First-principles data

LDA predicts that YScGaN3 [Imm2] (at 2.5 GPa) has a hole effective mass (harmonic mean over directions) of 0.462 m0.
r2SCAN+D3(BJ) predicts that Y3NbO7 [Cmcm] has a V/N of 13 Å3/atom.
SevenNet-l3i5 (machine-learned potential) predicts that TaNb6Co6 [R-3m] (remark: without LO-TO splitting) has a highest optical phonon frequency at Γ of 263 cm-1.
r²SCAN predicts that InAl4PSb4 [I-4] (at 1 GPa) has a me* of 0.31 m0.
HSE gives AgPbSeF [P4/nmm] a calculated smallest valence-to-conduction band gap at the same k-point of 2.421 eV.
GGA-PBEsol gives BaSnF6 [Fm-3m] (+1.6% biaxial strain in the (111) plane) a me* of 0.73 m0.
GW (G₀W₀@r2SCAN) predicts that Na4GaBr5 [C2/m] has a calculated smallest valence-to-conduction band gap at the same k-point of 5.509 eV.
r²SCAN predicts that Mg5Zn [Amm2] has a V/N of 21 Å3/atom.